Simulation summary

1. GaMo3C2 (#187): r2SCAN meta-GGA theoretical density 8.69 g/cm³, E_hull (compound itself excluded from the hull) 50 meV/atom, E_coh 5.94 eV/atom, DOS(E_F) 0.42 per eV per atom
2. Fe4LuSi2 (#58): r2SCAN meta-GGA theoretical density 7.86 g/cm³, E_coh 5.01 eV/atom, DOS(E_F) 0.419 per eV per atom
3. SnTl2S2 (#164): GGA-PBEsol theoretical density 7.32 g/cm³, E_hull (compound itself excluded from the hull) 17 meV/atom, DOS(E_F) 0.06 per eV per atom
4. RhAs4 (#1): r2SCAN+rVV10 theoretical density 6.66 g/cm³, E_hull (compound itself excluded from the hull) 57 meV/atom, E_coh 3.95 eV/atom, DOS(E_F) 0.02 per eV per atom
5. Hf3V8Mn (P-4m2): r2SCAN meta-GGA theoretical density 8.60 g/cm³, E_hull (compound itself excluded from the hull) 96 meV/atom, E_coh 4.93 eV/atom, DOS(E_F) 1.13 per eV per atom
6. Ti5Mn4 (P-3m1): r2SCAN meta-GGA theoretical density 5.73 g/cm³, E_hull (compound itself excluded from the hull) 10 meV/atom, E_coh 4.14 eV/atom, DOS(E_F) 0.83 per eV per atom
7. CrAs (P213), no spin: r2SCAN meta-GGA theoretical density 7.92 g/cm³, E_coh 3.04 eV/atom, DOS(E_F) 1.237 per eV per atom [measured: CrAs (B31 (MnP type), Pnma): density = 6.81 g/cm³]
8. CoFe3Ge4 (#146): r2SCAN meta-GGA theoretical density 8.47 g/cm³, E_hull (compound itself excluded from the hull) 161 meV/atom, E_coh 4.20 eV/atom, DOS(E_F) 0.38 per eV per atom
9. GaInTe3 (#8): r2SCAN+rVV10 theoretical density 5.61 g/cm³, E_coh 3.02 eV/atom
10. AlTi2C MAX phase: r2SCAN meta-GGA theoretical density 4.04 g/cm³, E_hull (compound itself excluded from the hull) -13 meV/atom, E_coh 5.94 eV/atom, DOS(E_F) 0.31 per eV per atom [measured: density = 4.1 g/cm³ (211 MAX phase)]
11. MoSnN2 (#11): r2SCAN+rVV10 theoretical density 7.68 g/cm³, E_hull (compound itself excluded from the hull) 230 meV/atom, E_coh 4.91 eV/atom, DOS(E_F) 0.31 per eV per atom
12. HfZnO3 (#161): r2SCAN meta-GGA theoretical density 8.40 g/cm³, E_hull (compound itself excluded from the hull) 70 meV/atom, E_coh 6.14 eV/atom
13. YBiIn2O6 (P31m): r2SCAN+rVV10 theoretical density 7.19 g/cm³, E_hull (compound itself excluded from the hull) 47 meV/atom, E_coh 5.16 eV/atom
14. GaCr2Ge (#11): r2SCAN meta-GGA theoretical density 6.40 g/cm³, E_hull (compound itself excluded from the hull) 146 meV/atom, E_coh 3.35 eV/atom, DOS(E_F) 0.49 per eV per atom
15. Ba3SrMg2Ir2O12 (Pn-3m): r2SCAN meta-GGA theoretical density 7.21 g/cm³, E_hull (compound itself excluded from the hull) 3 meV/atom, E_coh 5.29 eV/atom
16. Ag5S3 (P21/m), no spin: r2SCAN+rVV10 theoretical density 5.98 g/cm³, E_coh 3.15 eV/atom
17. Al2GaCuO5 (#11): r2SCAN meta-GGA theoretical density 4.94 g/cm³, E_hull (compound itself excluded from the hull) 28 meV/atom, E_coh 5.61 eV/atom
18. ReHgO3 (#2): r2SCAN+rVV10 theoretical density 9.11 g/cm³, E_hull (compound itself excluded from the hull) 43 meV/atom, E_coh 4.83 eV/atom, DOS(E_F) 0.18 per eV per atom
19. GaLi2Ge (#164): GGA-PBEsol theoretical density 3.98 g/cm³, E_hull (compound itself excluded from the hull) 23 meV/atom, DOS(E_F) 0.16 per eV per atom
20. RuCu2O4 (#2): r2SCAN meta-GGA theoretical density 6.79 g/cm³, E_hull (compound itself excluded from the hull) 51 meV/atom, E_coh 4.54 eV/atom, DOS(E_F) 0.17 per eV per atom
21. AlCa3Sb3 (#62): r2SCAN meta-GGA theoretical density 4.10 g/cm³, E_hull (compound itself excluded from the hull) -15 meV/atom, E_coh 3.52 eV/atom [measured: density = 4.14 g/cm³ (orthorhombic, calculated from X-ray cell)]
22. Cu2TaO3 (P2/c): r2SCAN meta-GGA theoretical density 7.40 g/cm³, E_coh 5.86 eV/atom, DOS(E_F) 0.082 per eV per atom
23. BaMn2N2 (I4/mmm): r2SCAN meta-GGA theoretical density 6.28 g/cm³, E_hull (compound itself excluded from the hull) 12 meV/atom, E_coh 4.28 eV/atom
24. IrMo3Te5 (P-1), no spin: r2SCAN+rVV10 theoretical density 7.55 g/cm³, E_coh 4.52 eV/atom, DOS(E_F) 0.258 per eV per atom